Computed values

MgGa₂SiN₄ [I4̄2m] | r2SCAN meta-GGA | N rms displacement ⟨u²⟩^(1/2) per Cartesian component at 0 K: 4.8 pm | N rms displacement ⟨u²⟩^(1/2) per Cartesian component at 300 K: 6.1 pm | Mg rms displacement ⟨u²⟩^(1/2) per Cartesian component at 0 K: 4.8 pm | Mg rms displacement ⟨u²⟩^(1/2) per Cartesian component at 300 K: 6.7 pm | Si rms displacement ⟨u²⟩^(1/2) per Cartesian component at 0 K: 3.8 pm | Si rms displacement ⟨u²⟩^(1/2) per Cartesian component at 300 K: 5.2 pm
As₂Te₅ [C2/m] | r²SCAN+rVV10 | average phonon wavenumber: 103 1/cm | Debye temperature from the mean lattice vibrational frequency: 197 K | largest phonon band gap: 0 1/cm | vibrational zero-point energy: 19.1 meV/atom | constant-volume specific heat capacity at 298 K: 0.216 J g⁻¹ K⁻¹
MgV₅O₁₀ [P1] | r²SCAN+U | formation energy: -2.52 eV/atom
YScO2S [P4mm] | r2SCAN meta-GGA | one-dimensional rms displacement of Y atoms at 0 K: 0.037 angstrom | one-dimensional rms displacement of Sc atoms at 0 K: 0.040 angstrom | one-dimensional rms displacement of O atoms at 0 K: 0.054 angstrom | one-dimensional rms displacement of S atoms at 0 K: 0.055 angstrom
Ca3Mo2O7 [Cc] | r²SCAN+U | highest phonon frequency ω_max: 743 1/cm | ω_LO,max at Γ: 742 1/cm | average phonon wavenumber: 332 1/cm | Debye temperature from the mean lattice vibrational frequency: 637 K | largest phonon band gap: 31 1/cm | vibrational zero-point energy: 61.8 meV/atom
CsNdCdTe₃ [Cmcm], at 300 kelvin | r²SCAN+rVV10 | 50% quantile of the κ_L-weighted phonon frequency distribution: 30 1/cm | 90% quantile of the κ_L-weighted phonon frequency distribution: 80 1/cm
Mg₃PdAg₂ [P4/mmm] | r2SCAN meta-GGA | phonon cutoff energy: 35 meV
Ca3SiO [Pnma], electrons | HSE06 + spin-orbit coupling | S at carrier concentration 1e+18 cm⁻³ and T = 900 K: -200 uV/K | S at carrier concentration 1e+19 cm⁻³ and T = 900 K: -322 uV/K | S at carrier concentration 1e+20 cm⁻³ and T = 900 K: -157 uV/K
Sc₃AsTe₃ [P6₃/m], at 600 kelvin | r²SCAN+rVV10 (remark: metallic, and in good metals electrons carry most of the heat; the lattice part leaves out scattering by electrons, so may be too high) | phonon thermal conductivity along the a axis: 0.90 W/mK | lattice thermal conductivity κ_l in the b direction: 0.90 W/mK | c-axis phonon thermal conductivity k_ph: 2.3 W/mK
GaAlTeO₆ [P4₂nm], at 300 kelvin | r2SCAN meta-GGA | ω at 50% κ_ph accumulation (100 nm grains): 132 1/cm | ω at 90% κ_ph accumulation (100 nm grains): 293 1/cm
Tl2MnF5·H2O [Cmcm] | r²SCAN+U+rVV10 and HSE06 | vibrational frequency with the highest IR intensity: 3505 1/cm | IR intensity of the most intense mode: 1274 km/mol | infrared intensity sum: 5066 km/mol | wavenumber of the highest-lying longitudinal polar phonon: 3527 1/cm
CH₅ClNO₃PZn [P2₁/c] | r²SCAN+rVV10 | u_rms(Zn) along a at 298 K: 0.126 angstrom | rms displacement u_rms of Zn along [010] at T = 298 K: 0.120 angstrom | 298 K rms displacement ⟨u_c²⟩^(1/2) of zinc atoms: 0.121 angstrom | u_rms(C) along a at 298 K: 0.125 angstrom | rms displacement u_rms of C along [010] at T = 298 K: 0.110 angstrom | 298 K rms displacement ⟨u_c²⟩^(1/2) of carbon atoms: 0.137 angstrom
Ge₈Te₇Se [R3m] | r²SCAN + spin-orbit coupling (remark: The undoped crystal's own electrons and holes change the coefficient by 10 μV/K or more up to 10¹⁸ per cm³ at 600 K and up to 10¹⁹ at 900 K, and the second set's often at heavier doping and lower temperature too. Those values hang on the gap, and on giving electrons and holes the same relaxation time. r2SCAN usually makes a gap too narrow. HSE06 gives these bands a gap of 0.52 eV) | intrinsic electrical conductivity in the a direction divided by the relaxation time at 300 K: 0.0016 ×10¹⁸ per Ω m s | intrinsic electrical conductivity in the a direction divided by the relaxation time at 600 K: 0.18 ×10¹⁸ per Ω m s | intrinsic electrical conductivity in the a direction divided by the relaxation time at 900 K: 1.3 ×10¹⁸ per Ω m s | intrinsic σ/τ along c at 300 K: 0.0032 ×10¹⁸ per Ω m s | intrinsic σ/τ along c at 600 K: 0.24 ×10¹⁸ per Ω m s | intrinsic σ/τ along c at 900 K: 1.3 ×10¹⁸ per Ω m s
BaYInO₄ [P2₁/c] | r2SCAN meta-GGA | hull distance: 0.0 meV/atom | E_coh: 5.72 eV/atom | density ρ: 6.26 g/cm^3
CoNSe [C2/m] | r²SCAN+U+rVV10 and HSE06 | electronic part of the relative permittivity (ε_el): 5.02 | ionic contribution to the dielectric constant: 2.21 | n: 2.24 | optical birefringence: 0.668 | sub-bandgap reflectance: 0.147 | electronic polarizability volume: 9.01 Å³ per formula unit
BaCa₃Se₄ [P4/mmm], at 300 kelvin | r²SCAN+rVV10 | median free path ℓ of the phonons that carry heat: 26 nm | median phonon group velocity (heat-carrying modes): 2.3 km s⁻¹ | τ_median of heat-conducting phonons: 9.9 ps